DFT results

At the BEEF-vdW on rescaled rev-vdW-DF2 geometries level, inward migration of nitrogen at the aluminum-terminated θ-CuAl2(001) surface (the most weakly bound atom of an adsorbed layer of 9.6 N atoms/nm² (7 per cell), with the others left on the surface, from its most stable site on the surface to that up to 2.15 Å deep) (remark: not checked against measurements; the layer reconstructs the surface, and other reconstructions may be lower; metastable, as a structure with another adatom moved lies lower; a whole plane shifted sideways, so it may depend on the slab's size; a lower route may have been missed; a lower minimum on the outer side makes the barrier from there higher; not the effective barrier, as the route passes a lower minimum that would trap the atom) shows an energy of the saddle point relative to the starting site (without zero-point energy) of 0.43 eV.